bare amorphous HfO2, surface Hf atom (bonded to 5 O, and to S of the adsorbate; 1.7 Å below the adsorbate-free surface's top heavy atom) beside reacted EtSH (split into C2H5S (on Hf) and H (on O)), coverage 0.84 per nm²
functional: PBEsol ΔSCF on r2SCAN+rVV10 geometries
remark: its lab check passed, but had no case like this; one small patch, and a learned potential made the glass; its calibration, in a metal, may not carry over; other products may be lower; less sure for a transition metal in a compound
Hf 4f7/2 core ionization energy (relative to the vacuum level of the surface with no adsorbate, calibrated using one experimental peak): 21.25 eV